SiO$_2$/Si$_{0.75}$Ge$_{0.25}$(001) strained to Si, Si dangling bond (backed by two Si and one Ge, a model of the Pb1 centre) with added F near the interface, z = 1.0 Å into Si$_{0.75}$Ge$_{0.25}$, with z = 0 at interface 1 by DFT (r2SCAN) (remark: one site in one model; the site was built around H, so may be tight; a lower structure may be missing; not checked against measurements) → binding energy of F referenced to interstitial F (8.4 Å into Si$_{0.75}$Ge$_{0.25}$), Fermi energy at the VBM of Si$_{0.75}$Ge$_{0.25}$, positive = bound 2.49 eV, fluorine binding energy (> 0 if bound) relative to the interstitial 8.4 Å within Si$_{0.75}$Ge$_{0.25}$, E$_F$ at mid-gap of Si$_{0.75}$Ge$_{0.25}$ 2.77 eV, binding energy (bound if positive) versus interstitial F at a depth of 8.4 Å in Si$_{0.75}$Ge$_{0.25}$, Fermi energy at the CBM of Si$_{0.75}$Ge$_{0.25}$ 2.59 eV